Calculated properties

compound & space group & case & functional & remark & result \\
\hline
Hf2MoFe & Fm-3m & - & PBEsol+SOC & - & density of states within about 0.2 eV of the Fermi level 1.226 states/eV per atom \\
rhombohedral Au$_3$GeSr$_2$ & R-3m & +1.5% (0001) biaxial strain & WC & - & density of states within about 0.2 eV of the Fermi level 0.406 states/eV per atom \\
ZrIrRhNi & Pmmm & - & mBEEF & - & density of states within about 0.2 eV of the Fermi level 0.835 states/eV per atom; mean Fermi velocity 3.671 10⁵ m/s \\
tetragonal Ir$_2$TaV$_5$ & P-4m2 & - & AM05 & - & density of states within about 0.2 eV of the Fermi level 0.686 states/eV per atom \\
L10 IrTa & - & +1.5% uniaxial strain parallel to [100] & PBEsol+SOC & - & density of states within about 0.2 eV of the Fermi level 0.769 states/eV per atom; mean Fermi velocity 5.979 10⁵ m/s \\
SrCuGa2Sn & Imm2 & - & BLYP & - & density of states within about 0.2 eV of the Fermi level 0.398 states/eV per atom \\
tetragonal Ca$_3$OsSc$_2$ & P4/mmm & - & vdW-DF3-opt1 & - & density of states within about 0.2 eV of the Fermi level 0.823 states/eV per atom \\
monoclinic AgIn & C2/m & - & DFT-LDA & - & density of states within about 0.2 eV of the Fermi level 0.318 states/eV per atom; mean Fermi velocity 12.05 10⁵ m/s \\
monoclinic CoSiZn & P2$_1$/m & using the CoAlSi cell parameters & r2SCAN meta-GGA & - & density of states within about 0.2 eV of the Fermi level 0.413 states/eV per atom; Drude plasma energy (mean over directions) 3.809 eV; resistivity times mean free path, ρλ (mean over directions) 15.19 10⁻¹⁶ Ω m² \\
rhombohedral CoIr$_3$W$_2$ & R-3m & using the Nb$_2$CoIr$_3$ cell parameters & r2SCAN meta-GGA & - & density of states within about 0.2 eV of the Fermi level 0.981 states/eV per atom; spin polarisation near the Fermi level -36.17 %; largest spin moment on one atom 1.855 μB \\
monoclinic Ge$_2$Si$_2$TaTi$_3$ & Pm & - & DFT (PBEsol) & - & density of states within about 0.2 eV of the Fermi level 0.543 states/eV per atom; shear modulus (Hill average) 81.13 GPa; Young's modulus (Hill average) 207.8 GPa; Poisson's ratio (Hill average) 0.281; longitudinal speed of sound in a polycrystal 6.084 km/s; transverse speed of sound in a polycrystal 3.358 km/s \\
orthorhombic CN$_3$Zr$_4$ & Pmmm & - & HISS & - & density of states within about 0.2 eV of the Fermi level 0.249 states/eV per atom \\
RuRh7 & Fm-3m & on the lattice of RuPt7 & HSE06 hybrid DFT & doubtful & density of states within about 0.2 eV of the Fermi level 0.968 states/eV per atom \\
tetragonal SiTa$_2$ & I4/mcm & -2.4% (110) biaxial strain & r²SCAN+rVV10 & - & density of states within about 0.2 eV of the Fermi level 0.477 states/eV per atom \\
rhombohedral AuBa$_2$Si & R3m & - & MS-B86bl & - & density of states within about 0.2 eV of the Fermi level 0.701 states/eV per atom; mean Fermi velocity 3.224 10⁵ m/s \\
hexagonal C$_2$SeTeZr$_4$ & P-6m2 & - & r2SCAN meta-GGA & - & density of states within about 0.2 eV of the Fermi level 0.211 states/eV per atom \\
cubic Ag$_7$Ir & Fm-3m & - & DFT-LDA & - & density of states within about 0.2 eV of the Fermi level 0.402 states/eV per atom \\
orthorhombic Ge$_2$La$_2$Sc & Immm & - & DFT (PBEsol) & - & density of states within about 0.2 eV of the Fermi level 0.955 states/eV per atom; shear modulus (Hill average) 41.47 GPa; Young's modulus (Hill average) 103.2 GPa; Drude plasma energy (mean over directions) 2.706 eV; resistivity times mean free path, ρλ (mean over directions) 20.91 10⁻¹⁶ Ω m²; Poisson's ratio (Hill average) 0.245 \\
trigonal GaLiTe$_2$ & P3m1 & using the LiAlTe$_2$ cell parameters & PBEsol+D3(BJ) & - & density of states within about 0.2 eV of the Fermi level 0.219 states/eV per atom; mean Fermi velocity 3.618 10⁵ m/s \\
orthorhombic CNNbW & Pmma & - & OFR2 & - & density of states within about 0.2 eV of the Fermi level 0.222 states/eV per atom \\
tetragonal C$_2$NbTi & P4/mmm & - & DFT-LDA & - & density of states within about 0.2 eV of the Fermi level 0.312 states/eV per atom; mean Fermi velocity 6.356 10⁵ m/s \\
MgIr2Sn2 & P-3m1 & +0.75% biaxial strain in the (11-20) plane & OFR2 & - & density of states within about 0.2 eV of the Fermi level 0.391 states/eV per atom; energy relative to the unstrained cell 1.565 meV/atom; mean in-plane stress, positive in tension 1.730 GPa \\
trigonal Ni$_2$Pt$_3$Ru & P3m1 & - & HSE06 hybrid DFT & - & density of states within about 0.2 eV of the Fermi level 0.421 states/eV per atom; spin polarisation near the Fermi level -14.20 %; largest spin moment on one atom 1.911 μB \\
tetragonal Ni$_2$Si$_2$Y & I4/mmm & +1% (110) biaxial strain & r²SCAN+SOC & - & density of states within about 0.2 eV of the Fermi level 0.604 states/eV per atom; energy relative to the unstrained cell 2.228 meV/atom; mean in-plane stress, positive in tension 2.357 GPa \\